methylated a-SiO2 slab modeling SiOCH, bearing 2.8 Si-CH3 groups and 1.4 OH groups per nm², reaction O-H* + CoCp2 → O-Co(C5H5)* + CpH (CoCp2 = bis(cyclopentadienyl)cobalt) at a full inhibitor layer of (dimethylamino)trimethylsilane (bound by SiMe3(NMe2) + H* → SiC3H9* + C2H7N; 0.7 per nm²), 1.45 nm² surface unit cell by rev-vdW-DF2//r²SCAN+rVV10 (remark: not checked against measurements; one patch of a glass that a learned potential made; the slab may have a lower form) => apparent barrier (transition state vs. separated reactants) 1.16 eV, activation barrier relative to the adsorbed state 1.71 eV, ΔETS = ETS(with inhibitor) − ETS(without inhibitor), best site on each surface 0.57 eV, final-state energy with products adsorbed, relative to reactants at infinite separation 0.34 eV, reaction energy from the separated reactants to the separated products 1.55 eV